Simulation summary

At the r²SCAN level, a free-standing 0.92 nm diameter [100] nanowire of HfSi2 (Cmcm) (15 atoms per repeat, as Hf5Si10) shows a fractional coordination loss 1 − ⟨Z⟩/Z_bulk of the ideal cut (neighbors within 3.23 Å) of 26 % and a fraction of undercoordinated atoms in the ideal bulk-cut structure of 73 %.
At the r²SCAN level, a free-standing 1.03 nm diameter [100] nanowire of cubic ZrN (Fm-3m, cubic) (wire stoichiometry Zr₁₆N₁₆, 32 atoms in the 1D unit cell) shows a fractional coordination loss 1 − ⟨Z⟩/Z_bulk of the ideal cut (neighbors within 2.75 Å) of 17 % and a fraction of undercoordinated atoms in the ideal bulk-cut structure of 75 %.